When beta-GaAlO₃ is calculated with G0W0@r2SCAN, the calculated smallest vertical QP gap minus fundamental QP gap (G₀W₀ without e–h interaction) is 0.13 eV.

We ran G0W0@r2SCAN on Bi2 O6 Sr1 (space group P3̄1m) and found that its calculated smallest vertical QP gap minus fundamental QP gap (G₀W₀ without e–h interaction) is 0.21 eV.

We ran G0W0@r2SCAN on Br3 Cl1 K2 Sr1 (space group C2) and found that its calculated smallest vertical QP gap minus fundamental QP gap (G₀W₀ without e–h interaction) is 0.08 eV.

We ran G0W0@r2SCAN on InAsO₄ (indium(III) arsenate) (space group P2/c) and found that its calculated smallest vertical QP gap minus fundamental QP gap (G₀W₀ without e–h interaction) is 0.10 eV.